| Formula | Symmetry | Case | Method | Result |
|---|---|---|---|---|
| Sc3Rh4Sn | R-3m | 119Sn nuclear gamma resonance (NGR) spectrum | DFT (r2SCAN) | Sn isomer shift relative to CaSnO3 or SnO2 1.35 mm/s; Sn quadrupole splitting -0.04 mm/s; main component Vzz of the EFG tensor at Sn 0.43 ×10²¹ V/m²; asymmetry parameter η of the Sn EFG tensor 0.00 |
| PdSnSe | P213 | 119Sn nuclear gamma resonance (NGR) spectrum | DFT (r2SCAN) | Sn isomer shift relative to CaSnO3 or SnO2 2.28 mm/s; Sn quadrupole splitting -1.29 mm/s; main component Vzz of the EFG tensor at Sn 15.5 ×10²¹ V/m²; asymmetry parameter η of the Sn EFG tensor 0.00 |
| CaCu2Sn | P63/mmc | 119Sn nuclear gamma resonance (NGR) spectrum | DFT (r2SCAN) | Sn isomer shift relative to CaSnO3 or SnO2 1.53 mm/s; Sn quadrupole splitting -0.55 mm/s; main component Vzz of the EFG tensor at Sn 6.61 ×10²¹ V/m²; asymmetry parameter η of the Sn EFG tensor 0.00 |
| SrNiSn | P4/nmm | 119Sn nuclear gamma resonance (NGR) spectrum | DFT (r2SCAN) | Sn isomer shift relative to CaSnO3 or SnO2 1.77 mm/s; Sn quadrupole splitting -0.25 mm/s; main component Vzz of the EFG tensor at Sn 3.04 ×10²¹ V/m²; asymmetry parameter η of the Sn EFG tensor 0.00 |
| Mg2In6Sn | C2/m | 119Sn nuclear gamma resonance (NGR) spectrum | DFT (r2SCAN) | Sn isomer shift relative to CaSnO3 or SnO2 2.43 mm/s; Sn quadrupole splitting 0.79 mm/s; main component Vzz of the EFG tensor at Sn -9.50 ×10²¹ V/m²; asymmetry parameter η of the Sn EFG tensor 0.22 |
| Sc4RuIr2Sn | R-3m | 119Sn nuclear gamma resonance (NGR) spectrum | DFT (r2SCAN) | Sn isomer shift relative to CaSnO3 or SnO2 1.88 mm/s; Sn quadrupole splitting 0.00 mm/s; main component Vzz of the EFG tensor at Sn -0.058 ×10²¹ V/m²; asymmetry parameter η of the Sn EFG tensor 0.00 |
| KSnF5 | C2/c | 119Sn nuclear gamma resonance (NGR) spectrum | DFT (r2SCAN) | Sn isomer shift relative to CaSnO3 or SnO2 -0.22 mm/s; Sn quadrupole splitting -1.79 mm/s; main component Vzz of the EFG tensor at Sn 21.4 ×10²¹ V/m²; asymmetry parameter η of the Sn EFG tensor 0.24 |
| CaPbSn2Cl8 | P-1 | 119Sn nuclear gamma resonance (NGR) spectrum | r2SCAN+rVV10 | Sn isomer shift relative to CaSnO3 or SnO2 4.09 mm/s; Sn quadrupole splitting 0.63 mm/s; main component Vzz of the EFG tensor at Sn -7.44 ×10²¹ V/m²; asymmetry parameter η of the Sn EFG tensor 0.39 |
| SrMg2PtSn | I4mm | 119Sn nuclear gamma resonance (NGR) spectrum | DFT (r2SCAN) | Sn isomer shift relative to CaSnO3 or SnO2 1.95 mm/s; Sn quadrupole splitting -0.49 mm/s; main component Vzz of the EFG tensor at Sn 5.89 ×10²¹ V/m²; asymmetry parameter η of the Sn EFG tensor 0.00 |
| Sn(SO4)2·2H2O | P21/c | 119Sn nuclear gamma resonance (NGR) spectrum | r2SCAN+rVV10 | Sn isomer shift relative to CaSnO3 or SnO2 -0.12 mm/s; Sn quadrupole splitting -0.33 mm/s; main component Vzz of the EFG tensor at Sn 3.58 ×10²¹ V/m²; asymmetry parameter η of the Sn EFG tensor 0.87 |
| ordered CdSnSb0.5P1.5 | C2 | 119Sn nuclear gamma resonance (NGR) spectrum | r2SCAN+rVV10 | Sn isomer shift relative to CaSnO3 or SnO2 1.72 mm/s; Sn quadrupole splitting 0.17 mm/s; main component Vzz of the EFG tensor at Sn -1.97 ×10²¹ V/m²; asymmetry parameter η of the Sn EFG tensor 0.67 |
| ZnSn2F6 | C2/m | 119Sn nuclear gamma resonance (NGR) spectrum | r2SCAN+rVV10 | Sn isomer shift relative to CaSnO3 or SnO2 3.94 mm/s; Sn quadrupole splitting 1.30 mm/s; main component Vzz of the EFG tensor at Sn -15.3 ×10²¹ V/m²; asymmetry parameter η of the Sn EFG tensor 0.36 |
| AuInSn2 | Cmcm | 119Sn nuclear gamma resonance (NGR) spectrum | DFT (r2SCAN) | Sn isomer shift relative to CaSnO3 or SnO2 2.58 mm/s; Sn quadrupole splitting -0.36 mm/s; main component Vzz of the EFG tensor at Sn 4.24 ×10²¹ V/m²; asymmetry parameter η of the Sn EFG tensor 0.33 |
| Au2PdSn | P4/mmm | 119Sn nuclear gamma resonance (NGR) spectrum | DFT (r2SCAN) | Sn isomer shift relative to CaSnO3 or SnO2 1.81 mm/s; Sn quadrupole splitting -0.35 mm/s; main component Vzz of the EFG tensor at Sn 4.20 ×10²¹ V/m²; asymmetry parameter η of the Sn EFG tensor 0.00 |
| YSnS | P4/nmm | 119Sn Mössbauer spectrum | DFT (r2SCAN) | Sn isomer shift relative to CaSnO3 or SnO2 2.06 mm/s; Sn quadrupole splitting 1.31 mm/s; main component Vzz of the EFG tensor at Sn -15.8 ×10²¹ V/m²; asymmetry parameter η of the Sn EFG tensor 0.00 |
| Pb2HgSnBr8 | P2/m | 119Sn nuclear gamma resonance (NGR) spectrum | r2SCAN+rVV10 | Sn isomer shift relative to CaSnO3 or SnO2 4.22 mm/s; Sn quadrupole splitting -0.22 mm/s; main component Vzz of the EFG tensor at Sn 2.52 ×10²¹ V/m²; asymmetry parameter η of the Sn EFG tensor 0.69 |
| Ba2Au2SnP | P-6m2 | 119Sn nuclear gamma resonance (NGR) spectrum | DFT (r2SCAN) | Sn isomer shift relative to CaSnO3 or SnO2 1.88 mm/s; Sn quadrupole splitting 0.81 mm/s; main component Vzz of the EFG tensor at Sn -9.73 ×10²¹ V/m²; asymmetry parameter η of the Sn EFG tensor 0.00 |
| Ba4Al3Sn | Pmm2 | 119Sn nuclear gamma resonance (NGR) spectrum | DFT (r2SCAN) | Sn isomer shift relative to CaSnO3 or SnO2 1.90 mm/s; Sn quadrupole splitting -0.59 mm/s; main component Vzz of the EFG tensor at Sn 6.26 ×10²¹ V/m²; asymmetry parameter η of the Sn EFG tensor 0.91 |
| Ba2Sn6Bi | P-3m1 | 119Sn nuclear gamma resonance (NGR) spectrum | DFT (r2SCAN) | Sn isomer shift relative to CaSnO3 or SnO2 2.42 mm/s; Sn quadrupole splitting -0.82 mm/s; main component Vzz of the EFG tensor at Sn 9.75 ×10²¹ V/m²; asymmetry parameter η of the Sn EFG tensor 0.34 |
| KAlSnS4 | I-4 | 119Sn nuclear gamma resonance (NGR) spectrum | r2SCAN+rVV10 | Sn isomer shift relative to CaSnO3 or SnO2 1.33 mm/s; Sn quadrupole splitting -0.10 mm/s; main component Vzz of the EFG tensor at Sn 1.25 ×10²¹ V/m²; asymmetry parameter η of the Sn EFG tensor 0.00 |
| Ta5GaSn2 | I4/mcm | 119Sn nuclear gamma resonance (NGR) spectrum | DFT (r2SCAN) | Sn isomer shift relative to CaSnO3 or SnO2 1.44 mm/s; Sn quadrupole splitting -1.02 mm/s; main component Vzz of the EFG tensor at Sn 12.3 ×10²¹ V/m²; asymmetry parameter η of the Sn EFG tensor 0.10 |
| Mg4InSn4 | I4/m | 119Sn nuclear gamma resonance (NGR) spectrum | DFT (r2SCAN) | Sn isomer shift relative to CaSnO3 or SnO2 2.67 mm/s; Sn quadrupole splitting 1.06 mm/s; main component Vzz of the EFG tensor at Sn -12.7 ×10²¹ V/m²; asymmetry parameter η of the Sn EFG tensor 0.11 |
| SrAu3Sn | I4mm | 119Sn nuclear gamma resonance (NGR) spectrum | DFT (r2SCAN) | Sn isomer shift relative to CaSnO3 or SnO2 1.85 mm/s; Sn quadrupole splitting 0.06 mm/s |
| La3Sn2 | P4/mbm | 119Sn nuclear gamma resonance (NGR) spectrum | DFT (r2SCAN) | Sn isomer shift relative to CaSnO3 or SnO2 1.90 mm/s |